DFT results

With DD-PBE0 on HSE06 geometries, we obtain for substitutional tungsten on the gallium site in zincblende gallium monoarsenide (F-43m, #216) (charge +1, spin 1, about Td symmetry, nucleus: As with 1 W at 2.46 Å and 3 Ga at 2.49 Å, 2.46 Å from the atom with the most spin, mean of 4 alike) (remark: the isotropic part lacks core polarization) an isotropic hyperfine coupling to arsenic-75 of -32.3 MHz and an axial component T of the As-75 hyperfine tensor (A∥ = a_iso + 2T) of -4.56 MHz.